Computed values

formula	case	method	remark	result
a-SiO2 (4.1 OH/nm²)	GaCl3 adsorbed on a full inhibitor layer of (dimethylamino)trimethylsilane (bound by SiMe3(NMe2) + H* → SiC3H9* + C2H7N; 2.8 per nm²), in-plane cell area 1.45 nm²	rev-vdW-DF2//r2SCAN+rVV10	not checked against measurements; one patch of a glass that a learned potential made; the slab has a lower form	molecular adsorption energy, E(surface + molecule) − E(surface) − E(molecule) -0.54 eV
aminated monoclinic HfO2(001) with 3.8 × 10¹⁴ cm⁻² bridging NH2 and 3.8 × 10¹⁴ cm⁻² bridging OH	reaction N-H* + Hf(NMe2)4 → N-Hf(NMe2)3* + HNMe2 (Hf(NMe2)4 = tetrakis(dimethylamido)hafnium), 1.06 nm² surface unit cell, gas-phase pressure of 10 Pa	transition-state theory on r2SCAN+rVV10	this method missed its lab check on sticking probabilities; crowded by its periodic images; the slab has a lower form; with estimated vibrations	base-10 logarithm of the Arrhenius A factor for reaction from the adsorbed precursor state in s⁻¹ at 250 °C 14.0; decadic logarithm of the rate coefficient in s⁻¹ for reaction out of the adsorbed state at 250 °C 8.9